First-principles data

compound; space group; theory; calculated band gap [eV]
GaGe8As; Imm2; HSE06 hybrid DFT; 0.68
Al1 Cu1 Hg1 Se4 Zn1; I-4, #82; HSE06 hybrid DFT; 1.41
YOs2Ge2; I4/mmm; DFT (PBEsol); 0.00
Al3 Ga3 In4 N2 O12; P-6m2, #187; HSE06 hybrid DFT; 2.67